(0 0 1) Ni5Co4 surface (I4/mmm, tetragonal), 3.5 Å thick film; HSE06 (remark: doubtful: the run may have ended in a false, metastable or unconverged electronic or spin state); total magnetic moment per atom 1.5 μ_B/atom
(11-20) VInMgCl6 surface (P312, trigonal), 9.5 Å thick film; r²SCAN+rVV10; total magnetic moment per atom 0.2 μ_B/atom